1. CsKPbSe2 (C2/m): r2SCAN+rVV10 mean Bader basin volume (Cs) 41.0 Å³, mean Bader basin volume (K) 23.4 Å³, mean Bader basin volume (Pb) 36.3 Å³, mean Bader basin volume (Se) 44.8 Å³
2. C11H10Cl2N2O9 (P21212): r2SCAN+rVV10 mean Bader basin volume (C) 9.7 Å³, mean Bader basin volume (H) 4.7 Å³, mean Bader basin volume (O) 16.8 Å³, mean Bader basin volume (N) 12.2 Å³, mean Bader basin volume (Cl) 5.5 Å³
3. MgNiIn2 (Cmcm): r²SCAN mean Bader basin volume (Mg) 7.3 Å³, mean Bader basin volume (Ni) 20.3 Å³, mean Bader basin volume (In) 24.5 Å³
4. ScCu4Ga (F-43m): r²SCAN mean Bader basin volume (Sc) 10.7 Å³, mean Bader basin volume (Cu) 13.4 Å³, mean Bader basin volume (Ga) 17.2 Å³
5. Y4GaGeTe2 (P2/m): r2SCAN+rVV10 mean Bader basin volume (Y) 16.9 Å³, mean Bader basin volume (Ga) 35.3 Å³, mean Bader basin volume (Ge) 35.9 Å³, mean Bader basin volume (Te) 40.0 Å³
6. NiAuGa4 (P4/mmm): r²SCAN mean Bader basin volume (Ni) 14.4 Å³, mean Bader basin volume (Au) 24.6 Å³, mean Bader basin volume (Ga) 15.3 Å³
7. Rb3K4NaBr8 (R-3m): r2SCAN+rVV10 mean Bader basin volume (Rb) 28.4 Å³, mean Bader basin volume (K) 22.2 Å³, mean Bader basin volume (Na) 11.4 Å³, mean Bader basin volume (Br) 48.3 Å³
8. Y3Sb2Se (P-3m1): r2SCAN+rVV10 mean Bader basin volume (Y) 16.6 Å³, mean Bader basin volume (Sb) 40.8 Å³, mean Bader basin volume (Se) 33.9 Å³
9. MgIrZnSi (P-3m1): r²SCAN mean Bader basin volume (Mg) 5.9 Å³, mean Bader basin volume (Ir) 29.8 Å³, mean Bader basin volume (Zn) 12.8 Å³, mean Bader basin volume (Si) 13.9 Å³
10. CrMn3Ir12 (P4/mmm): r²SCAN mean Bader basin volume (Cr) 8.7 Å³, mean Bader basin volume (Mn) 9.0 Å³, mean Bader basin volume (Ir) 15.5 Å³
11. ScRh2Ga (P4/mmm): r²SCAN mean Bader basin volume (Sc) 9.3 Å³, mean Bader basin volume (Rh) 18.4 Å³, mean Bader basin volume (Ga) 13.0 Å³
12. CsSbO3 (R-3): r2SCAN+rVV10 mean Bader basin volume (Cs) 32.8 Å³, mean Bader basin volume (Sb) 9.7 Å³, mean Bader basin volume (O) 16.0 Å³